First-principles data

Compound	Space group	System	Functional	Electron work function [eV]
L12 Pt3Ga	Pm-3m	(110)-oriented surface	r2SCAN	5.05
CsBeBN2	Pmc21	(100) surface	r2SCAN+rVV10	1.48
Pd-Pb compound PdPb2	Fm-3m	(331)-oriented surface	r2SCAN+rVV10	4.08
Ca3Si4 (calcium silicide)	C2/c	(100)-oriented surface	r2SCAN	1.73